Simulation summary

Formula & Space group & Case & Functional & Defect formation enthalpy ΔH_f [eV] \\
\hline
Ti3B3N & Cmcm, no. 63 & V(N) (q = 0), N-rich & r2SCAN & 3.70 \\
Sr2HfS4 & Pbca, no. 61 & V(S) (q = 0), S-rich & r2SCAN & 3.60 \\
SmTh3N4 & R-3m, no. 166 & V(N) (q = 0), N-rich & r2SCAN & 4.24 \\
NaNdTiO4 & P4/nmm & neutral O vacancy, O-rich & r2SCAN & 5.99 \\
Ba5Y8Mn4O21 & I4/m & neutral Mn vacancy, Mn-rich & r2SCAN+U & 1.69 \\
Al2Te2Se & Imm2 & neutral Se vacancy, Se-rich & r2SCAN+rVV10 & 2.56 \\
BiTa3O9 & P2_1/m, no. 11 & V(O) (q = 0), O-rich & r2SCAN & 4.99 \\
TlY3Te2 & Immm & neutral Te vacancy, Te-rich & r2SCAN+rVV10 & 4.44 \\
Mg5Au2 & P6_3/mmc, no. 194 & V(Mg) (q = 0), Mg-rich & r2SCAN & 1.26 \\
LiTiVO4 & P4_3, no. 78 & v(O) (q = 0), O-rich & r2SCAN+U & 5.79 \\
Sc2GeTe4 & C2/m, no. 12 & V(Te) (q = 0), Te-rich & r2SCAN+rVV10 & 2.92 \\
Sc2TiRe3 & R-3m, no. 166 & V(Ti) (q = 0), Ti-rich & r2SCAN & 2.87 \\
CsSnSbTe3 & P3m1, no. 156 & V(Te) (q = 0), Te-rich & r2SCAN+rVV10 & 1.89 \\
Cu2GeTe2S & Imm2, no. 44 & V(S) (q = 0), S-rich & r2SCAN & 1.80 \\
La2Bi2Ti3O12 & Pc, no. 7 & V(O) (q = 0), O-rich & r2SCAN & 3.87 \\
AgSbTe & C2/m, no. 12 & V(Ag) (q = 0), Ag-rich & r2SCAN+rVV10 & 0.27 \\
BiIrS & P213 & neutral Ir vacancy, Ir-rich & r2SCAN & 2.16 \\
double perovskite Ba2LuNbO6 & - & V(O) (q = 0), O-rich & r2SCAN & 6.80 \\
YCoB5O10 & P2_1/c, no. 14 & V(O) (q = 0), O-rich & r2SCAN+U & 6.01 \\
CaPtIn2 & Cmcm, no. 63 & V(Ca) (q = 0), Ca-rich & r2SCAN & 2.62 \\
TlBiSe2 & R-3m & neutral Se vacancy, Se-rich & r2SCAN+rVV10 & 2.06 \\
cubic hafnium(IV) oxide & - & V(O) (q = 0), O-rich & r2SCAN & 6.44 \\
silver bismuth ditelluride & R-3m, no. 166 & V(Ag) (q = 0), Ag-rich & r2SCAN+rVV10 & 0.13 \\
Pb2Pa2O7 & Fd-3m & neutral O vacancy, O-rich & r2SCAN & 0.73 \\